Simulation summary

Q: What does HSE06 give for a neutral O vacancy defect (site 2 of 3) in SnPbO3 (C2/c, #15) (relative to the pure elements, supercell of 40 atoms)?
A: The formation energy is 3.4 eV.

Q: What does SevenNet-0 (machine-learned potential) give for a neutral Cd-on-Te antisite (site 3 of 3) in HgCdSTe (P3m1, #156) (relative to the pure elements, supercell of 36 atoms)?
A: The formation energy is 1.2 eV.

Task: estimate the PET-OMat-S (machine-learned potential) result for CaBaAs2 (P-62m, #189).
Answer: shear modulus (Hill average) 18.45 GPa, Young's modulus (Hill average) 47.58 GPa, elastic constant C11 59.13 GPa, elastic constant C12 23.55 GPa, elastic constant C13 26.40 GPa and elastic constant C33 70.06 GPa

Q: What does HSE06 give for a substitutional Be impurity at the Zn site in ilmenite-type ZnGeO3 (R-3, #148) (on 1 of 8 sublattice sites)?
A: The calculated widest gap near the Fermi level is 4.564 eV and the calculated gap between filled and empty levels is 4.564 eV.